WHfSi$_2$C$_4$ in P3m1, No. 156
functional: MS-PBEl
calculated bandgap energy: 0.0 eV

WSbO$_4$ in Pnc2, No. 30
functional: OFR2
DOS within ~0.4 eV of E$_F$: 0.297 states/eV per atom